| Compound | Symmetry | Method | Formation energy [eV/atom] |
|---|---|---|---|
| Au₂Sb | No. 11 | r2SCAN+rVV10 | 0.06 |